Calculated properties

formula	space group	case	functional	result
Ta2NbN3	P6_3/mmc	neutral niobium vacancy defect (Vac_{Nb}), 48-atom host supercell	HSE06	density of states within about 0.4 eV of the Fermi level 0.226 states/eV per atom
Rb4AuBr3	Cmmm	neutral bromine vacancy defect (Vac_{Br}) (site 1 of 2), 32-atom host supercell	HSE06	mean outward shift of the defect site's first shell of neighbours 0.032 Å; largest shift of a host atom 0.037 Å
Ag2HgSiS4	I-42m	-	PBEsol	hole mass (harmonic mean over directions) 0.849 m_e; shear modulus (Hill average) 17.82 GPa; Young's modulus (Hill average) 49.18 GPa; elastic constant C11 83.20 GPa; elastic constant C12 60.68 GPa; elastic constant C13 60.55 GPa
Ni2ZrGe2	P4/nmm	Ga substituting for Ge (5-fold site), 1 in 16	r²SCAN	substitution energy 0.48 eV